Relaxed structures from a DFT study of an N vacancy near the interface of SiO2 on GaN(1-100)

They can include metastable forms and reference structures, such as a clean host or a free molecule. Learned potentials proposed many of the starting structures, and made any amorphous part.

A periodic cell (Ga160H8N159O140Si70, charge +2, net moment 1 μB), relaxed in HSE06:
537
Lattice="12.7344 10.3688 0 -12.7344 10.3688 0 -0.7418 0.9081 25.2844" pbc="T T T"
N -1.839 4.699 0.424
N -1.839 15.07 0.423
Ga -1.829 2.725 0.592
N 4.575 4.833 0.634
Ga 1.394 8.047 0.603
N 10.853 9.889 0.648
N -11.271 10.034 0.606
N 1.463 10.034 0.609
Ga -1.828 13.098 0.595
N 4.575 15.203 0.635
Ga 1.395 18.412 0.602
Ga 1.407 2.792 0.684
N -5.019 4.608 0.704
N 1.398 4.745 0.672
Ga -1.8 7.937 0.652
Ga -4.996 8.018 0.697
Ga 7.738 8.016 0.695
N -1.88 9.888 0.652
Ga 1.405 13.163 0.688
N -5.02 14.978 0.704
N 1.397 15.116 0.674
Ga -1.801 18.303 0.65
Ga -8.182 8.054 0.802
Ga 4.552 8.056 0.802
N -8.111 10.009 0.832
N 4.62 10.009 0.833
Ga -8.138 13.245 0.801
Ga 4.593 13.247 0.804
N -5.035 9.985 0.91
N 7.696 9.985 0.909
Ga -5.001 13.065 0.94
Ga 7.73 13.063 0.938
Ga -0.214 0.236 1.488
Ga -3.398 5.362 1.533
Ga -0.252 5.426 1.455
Ga -0.214 10.61 1.493
Ga -3.395 15.732 1.54
Ga -0.252 15.794 1.466
N -0.222 2.187 1.576
Ga -6.564 5.424 1.648
Ga 6.173 5.424 1.647
Ga 2.974 5.481 1.582
N -3.388 7.309 1.632
N -0.184 7.375 1.595
N -0.222 12.557 1.579
Ga 2.97 15.849 1.592
N -3.391 17.681 1.628
N -0.183 17.746 1.59
N -6.573 7.367 1.69
N 2.919 7.42 1.677
N 6.158 7.367 1.689
Ga -9.746 10.647 1.686
Ga -3.386 10.582 1.719
Ga 9.346 10.578 1.715
Ga 2.986 10.652 1.69
N -3.329 12.525 1.728
N 9.404 12.523 1.725
N -9.751 12.599 1.685
N 2.982 12.601 1.689
N 2.921 17.79 1.675
Ga -6.586 10.635 1.835
Ga 6.146 10.635 1.834
N -6.62 12.574 1.836
N 6.114 12.574 1.836
Ga -0.223 2.819 3.406
N -3.389 4.772 3.42
N -0.227 4.786 3.352
N 2.979 4.808 3.433
Ga -0.201 8.014 3.419
N -0.206 9.973 3.381
Ga -0.223 13.197 3.413
N -3.385 15.146 3.42
N -0.228 15.158 3.352
N 2.973 15.181 3.438
Ga -0.201 18.375 3.419
N -0.206 20.343 3.376
Ga -3.367 2.817 3.512
Ga 2.974 2.849 3.496
Ga -9.79 8.024 3.497
Ga -6.575 8 3.519
Ga -3.386 7.976 3.459
Ga 2.946 8.03 3.496
Ga 6.16 8 3.518
Ga 9.35 7.97 3.459
N -3.379 9.93 3.529
N 9.35 9.931 3.524
N -9.765 9.984 3.501
N 2.964 9.984 3.505
Ga -3.362 13.194 3.517
Ga 2.967 13.226 3.502
N -6.58 15.171 3.496
N 6.155 15.172 3.498
N -6.582 9.95 3.613
N 6.147 9.95 3.612
Ga -6.581 13.222 3.604
Ga 6.148 13.222 3.604
Ga -1.798 5.426 4.306
Ga 1.366 5.435 4.295
Ga -1.788 15.79 4.341
Ga 1.352 15.799 4.335
N -1.772 2.183 4.411
N 1.357 2.208 4.38
Ga -4.969 5.425 4.386
Ga 4.555 5.445 4.395
N -8.192 7.39 4.427
N -4.968 7.367 4.424
N -1.774 7.368 4.395
N 1.355 7.379 4.42
N 4.539 7.389 4.427
N 7.763 7.369 4.422
Ga -11.378 10.614 4.358
Ga -4.962 10.6 4.449
Ga -1.77 10.601 4.374
Ga 1.353 10.627 4.365
Ga 7.768 10.596 4.447
Ga 10.961 10.589 4.367
N -1.772 12.554 4.414
N 1.357 12.579 4.383
Ga -4.963 15.793 4.386
Ga 4.547 15.814 4.397
N -1.777 17.741 4.388
N 1.357 17.752 4.413
Ga -8.191 10.616 4.453
Ga 4.54 10.621 4.454
N -8.196 12.573 4.461
N -4.958 12.558 4.451
N 4.538 12.574 4.461
N 7.776 12.558 4.451
Ga -1.809 2.819 6.223
Ga 1.381 2.823 6.204
N -4.964 4.789 6.239
N -1.799 4.782 6.207
N 1.378 4.786 6.19
N 4.557 4.799 6.243
Ga -1.798 8.033 6.22
Ga 1.392 8.043 6.238
N -11.36 9.977 6.209
N -1.781 9.97 6.227
N 1.367 9.982 6.217
N 10.944 9.966 6.219
Ga -1.792 13.206 6.234
Ga 1.362 13.213 6.216
N -4.973 15.158 6.233
N -1.796 15.162 6.201
N 1.364 15.169 6.194
N 4.562 15.17 6.241
Ga -1.784 18.371 6.225
Ga 1.376 18.381 6.242
Ga -8.186 8.019 6.262
Ga -4.982 8.018 6.251
Ga 4.555 8.027 6.258
Ga 7.758 8.012 6.252
N -8.185 9.972 6.276
N -4.971 9.966 6.279
N 4.543 9.974 6.276
N 7.757 9.965 6.277
Ga -8.173 13.211 6.268
Ga -4.965 13.204 6.268
Ga 4.552 13.216 6.27
Ga 7.761 13.201 6.265
Ga -0.206 5.5 6.935
N -0.215 2.197 7.141
Ga -3.386 5.439 7.147
Ga 2.967 5.451 7.127
N -9.784 12.569 7.149
N 2.95 12.575 7.148
Ga -6.564 15.802 7.146
Ga -0.216 15.803 7.144
Ga 2.952 15.804 7.135
Ga 6.163 15.802 7.146
Ga -0.206 20.93 7.13
N -6.582 7.382 7.17
N -3.366 7.379 7.16
N -0.198 7.379 7.209
N 2.953 7.393 7.203
N 6.147 7.382 7.169
Ga -9.78 10.605 7.158
Ga -6.58 10.611 7.159
Ga -3.371 10.618 7.155
Ga -0.206 10.618 7.158
Ga 2.95 10.626 7.158
Ga 6.149 10.611 7.158
Ga 9.357 10.601 7.152
N -6.571 12.569 7.167
N -3.376 12.569 7.185
N -0.214 12.567 7.16
N 6.163 12.57 7.166
N 9.359 12.566 7.186
Ga -3.377 15.792 7.151
N -3.371 17.746 7.157
N -0.199 17.762 7.204
N 2.956 17.759 7.201
Ga -0.231 2.543 8.983
N -3.371 4.783 8.996
N 2.946 4.794 8.963
Ga -6.593 8.021 9.004
Ga -3.379 8.04 8.977
Ga 6.147 8.023 9.002
Ga 2.976 8.056 9.044
N -9.772 9.974 8.991
N -6.585 9.971 8.985
N -3.376 9.979 8.991
N -0.205 9.957 8.992
N 2.954 9.985 8.991
N 6.141 9.972 8.984
N 9.345 9.975 8.988
Ga -9.76 13.196 8.963
Ga -6.564 13.21 8.991
Ga -3.389 13.21 9.021
Ga -0.223 13.216 8.981
Ga 2.957 13.213 8.969
Ga 6.159 13.209 8.99
Ga 9.327 13.193 9.015
N -6.565 15.165 8.99
N -3.381 15.161 8.998
N -0.221 15.173 8.99
N 2.953 15.171 8.971
N 6.171 15.164 8.99
Ga -3.369 18.379 8.985
N -0.206 20.362 8.992
Ga -0.176 8.024 9.061
Ga -0.181 18.383 9.056
Ga 2.961 18.389 9.053
N 1.38 2.182 9.871
Ga -5.001 5.414 9.946
Ga 4.589 5.451 9.882
N -4.962 7.361 9.862
N 7.761 7.363 9.862
Ga -8.176 10.594 9.911
Ga -4.996 10.633 9.876
Ga -1.786 10.622 9.911
Ga 1.377 10.593 9.939
Ga 4.55 10.605 9.91
Ga 7.728 10.625 9.877
Ga 10.921 10.563 9.925
N -8.17 12.561 9.868
N -1.799 12.575 9.941
N 1.367 12.553 9.863
N 4.564 12.562 9.867
Ga -4.961 15.778 9.938
Ga 1.369 15.831 9.908
Ga 4.552 15.813 9.876
N -1.814 2.205 9.954
Ga 1.538 5.535 9.999
N -8.18 7.395 9.979
N -1.777 7.369 9.961
N 4.545 7.395 9.979
Ga -11.335 10.537 9.954
N -4.993 12.587 9.953
N 7.741 12.587 9.953
Ga -1.804 15.789 9.952
N -1.782 17.75 9.953
Ga -1.99 5.485 10.08
N 1.406 7.423 10.084
N 1.4 17.782 10.079
Ga -4.963 8.044 11.649
Ga 7.772 8.037 11.648
Ga 1.375 13.249 11.641
Ga 1.37 2.861 11.657
N 1.341 4.828 11.717
N 4.551 4.808 11.678
N -8.201 9.963 11.727
N -5.01 9.985 11.671
N -1.784 9.963 11.725
N 4.529 9.965 11.725
N 7.718 9.983 11.672
N 10.944 9.955 11.736
Ga -8.179 13.214 11.672
Ga 4.551 13.22 11.669
N 1.361 15.211 11.715
N 4.562 15.176 11.676
Ga -1.798 2.837 11.807
N -4.945 4.781 11.8
N -1.832 4.791 11.831
Ga -8.16 8.026 11.848
Ga -1.771 8.031 11.805
Ga 4.578 8.036 11.849
N -11.349 9.933 11.772
N 1.382 9.941 11.761
Ga -5.021 13.208 11.817
Ga -1.792 13.228 11.78
Ga 7.706 13.203 11.821
N -4.951 15.149 11.797
N -1.83 15.174 11.802
Ga -1.778 18.367 11.785
Ga 1.414 18.375 12.028
Ga 1.418 8.042 12.067
N -9.789 12.598 12.515
N 2.949 12.602 12.517
N -0.169 2.147 12.615
N -6.481 7.336 12.604
N 6.246 7.336 12.605
Ga -3.412 10.594 12.594
Ga 9.314 10.578 12.603
N -3.396 12.524 12.64
N -0.164 12.526 12.613
N 9.332 12.516 12.645
N -3.418 17.795 12.649
Ga 3.007 5.422 12.687
N -3.411 7.425 12.651
Ga -6.598 10.549 12.669
Ga 6.131 10.55 12.668
Ga -9.766 10.611 12.727
Ga -0.203 10.565 12.7
Ga 2.963 10.629 12.721
N -6.646 12.513 12.724
N 6.091 12.511 12.721
Ga -6.584 15.751 12.656
Ga 2.982 15.784 12.655
Ga 6.135 15.751 12.658
Ga -0.204 20.908 12.706
Ga -0.217 5.386 12.78
Ga -0.214 15.741 12.754
Ga -3.392 15.813 12.818
Ga -3.429 5.453 12.86
N -0.241 7.328 12.918
N -0.243 17.697 12.91
N 3.096 7.373 13.107
N 3.102 17.742 13.099
H -3.366 12.793 13.623
H 9.358 12.782 13.63
O -0.186 4.334 14.248
O 2.83 4.436 14.153
O -6.635 9.535 14.182
O 6.09 9.535 14.18
O -3.575 9.781 14.184
O 9.153 9.773 14.193
H -9.844 10.289 14.211
H 2.881 10.269 14.196
Si -9.854 13.22 14.165
Si 2.895 13.235 14.163
O -0.183 14.715 14.249
O -6.778 14.78 14.173
O 2.89 14.819 14.15
O 5.999 14.773 14.176
Si 0.029 2.753 14.257
Si -6.364 7.966 14.254
Si 6.37 7.968 14.255
Si -3.521 8.191 14.263
O -0.221 9.615 14.261
Si 0.039 13.137 14.25
Si -6.986 13.209 14.334
Si 5.758 13.206 14.333
Si -3.521 18.549 14.26
O -0.228 19.983 14.272
Si -0.587 8.087 14.534
Si -0.586 18.445 14.524
O -3.254 5.036 14.609
O -3.275 15.418 14.59
O 1.497 2.278 14.774
O -8.473 12.726 14.812
O 1.51 12.671 14.776
O 4.273 12.722 14.81
O -7.525 7.069 14.928
O 5.207 7.075 14.932
Si 3.636 7.492 14.906
O -4.906 7.6 14.882
O 7.824 7.6 14.884
O -2.133 7.764 14.938
Si 3.635 17.851 14.89
O -2.132 18.127 14.934
O -1.082 12.3 15.05
O -1.103 1.931 15.05
O -6.079 12.529 15.443
O 6.668 12.522 15.438
O -9.032 8.916 15.677
O 3.699 8.923 15.689
O 2.849 6.45 15.843
O 0.158 7.388 15.766
O 2.846 16.819 15.836
O 0.159 17.756 15.763
Si -3.374 4.711 16.186
Si -3.381 15.088 16.162
O -4.844 14.513 16.491
O 7.898 14.503 16.504
Si -1.373 2.289 16.605
O -2.345 3.545 16.608
Si -1.374 12.669 16.595
O -2.358 13.914 16.582
Si -5.471 13.085 16.831
Si 7.267 13.072 16.831
O -4.493 11.864 17.144
O 8.251 11.856 17.14
O 0.037 2.7 17.254
O -3.129 5.878 17.266
Si -8.836 9.161 17.289
Si 3.898 9.169 17.302
O 0.025 13.092 17.263
O -3.131 16.245 17.256
Si 0.097 7.588 17.392
O -1.97 11.404 17.393
O 10.769 11.395 17.403
Si 0.095 17.954 17.386
Si 2.786 6.414 17.48
Si 2.784 16.78 17.471
O 0.404 9.161 17.585
O -9.945 10.286 17.64
O 0.397 19.529 17.588
O 2.791 10.295 17.652
O 1.245 6.583 17.931
O 1.245 16.953 17.928
O -9.101 7.702 17.952
O 3.628 7.708 17.96
O -7.452 9.628 18.006
O 5.283 9.63 18.017
O 3.421 5.096 18.15
O -6.435 13.348 18.078
O 6.3 13.326 18.077
O 3.417 15.461 18.142
O -1.255 7.289 18.191
Si 9.358 11.446 18.198
Si -3.377 11.453 18.193
O -1.257 17.652 18.188
Si -11.291 9.983 18.486
Si 1.44 9.991 18.491
Si -2.618 6.549 18.64
Si -2.622 16.912 18.631
Si 0.44 2.499 18.806
O -3.707 10.029 18.793
O 9.02 10.027 18.799
Si 0.433 12.878 18.811
O 1.65 3.465 19.101
O -3.794 7.524 19.147
O -11.911 11.332 19.068
O 0.808 11.337 19.063
O 1.651 13.831 19.111
O -3.797 17.889 19.142
Si 3.104 4.031 19.34
O -3.311 12.606 19.325
O 9.422 12.605 19.326
Si 3.105 14.402 19.338
O -8.578 13.192 19.391
O 4.159 13.195 19.393
Si -6.995 12.942 19.528
Si 5.74 12.936 19.531
Si -7.105 9.86 19.602
Si 5.629 9.856 19.614
O -0.78 2.936 19.745
O 1.843 9.011 19.682
O 1.851 19.37 19.675
Si -4.182 8.916 19.842
Si 8.551 8.908 19.845
O -6.688 11.399 19.831
O 6.041 11.395 19.848
O -0.781 13.312 19.759
O -2.296 5.615 19.944
O -2.306 15.979 19.938
O -5.795 8.996 20.047
O 6.939 8.991 20.056
Si -2.129 2.395 20.422
Si -2.133 12.767 20.427
O -8.421 9.583 20.523
O 4.312 9.572 20.532
O -6.344 13.792 20.748
O 6.398 13.791 20.745
O 3.116 4.694 20.802
Si -9.81 8.789 20.841
Si 2.918 8.785 20.845
O 3.123 15.071 20.798
O 3.319 7.245 20.926
O 3.336 17.622 20.932
O -1.834 11.289 20.968
O 10.903 11.284 20.96
O -4.562 5.327 21.165
O 5.476 5.821 21.231
O -3.312 9.116 21.209
O 9.426 9.109 21.21
O -4.571 15.701 21.165
O 5.485 16.189 21.231
Si -2.964 5.079 21.328
Si -2.971 15.451 21.326
O -2.63 3.501 21.479
Si 3.879 5.891 21.528
O -2.643 13.871 21.482
Si -6.044 15.16 21.547
Si 6.697 15.158 21.546
Si 3.887 16.263 21.529
O -0.679 8.991 21.782
Si -2.021 9.918 21.794
O -0.675 19.359 21.78
Si -2.019 20.284 21.791
O -10.673 9.166 22.143
O 2.058 9.159 22.149
O -2.387 5.757 22.718
O -2.392 16.128 22.715
Si 0.58 9.292 22.793
Si 0.584 19.662 22.789
O 3.487 5.791 23.109
O -12.422 10.876 23.123
O 0.31 10.875 23.128
O 3.494 16.157 23.109
O -6.031 15.054 23.172
O 6.711 15.052 23.172
O -2.211 10.419 23.314
O 10.524 10.423 23.308
O -4.521 11.041 23.838
O 8.211 11.039 23.837
O -7.305 11.067 23.898
O 5.426 11.068 23.898
O -10.105 11.259 23.857
O 2.627 11.259 23.857
O -4.459 6.611 23.967
O -4.461 16.98 23.966
Si -2.854 6.462 24.105
O -7.101 6.82 24.148
O 5.631 6.821 24.147
Si -2.856 16.832 24.105
O 0.551 8.432 24.157
O 0.557 18.803 24.153
Si -5.831 5.856 24.254
Si -2.988 11.401 24.289
Si 9.745 11.401 24.285
Si -11.638 11.658 24.263
Si 1.095 11.658 24.266
Si -5.833 16.226 24.255
O -2.645 2.594 24.372
O 0.789 2.85 24.372
Si 4.04 6.618 24.367
O -2.282 7.913 24.386
O -2.642 12.962 24.376
O 0.788 13.218 24.376
Si 4.042 16.986 24.368
O -2.286 18.285 24.38
O -9.257 8.092 24.528
O 3.471 8.091 24.531
H -5.686 8.729 24.468
H 7.036 8.732 24.466
Si -5.873 11.537 24.549
Si 6.859 11.535 24.547
Si -8.702 11.668 24.504
Si 4.03 11.668 24.506
O -8.656 13.259 24.551
O 4.078 13.26 24.553
O -5.785 13.108 24.667
O 6.95 13.106 24.664
H 0.689 5.987 24.991
H 0.687 16.357 24.993
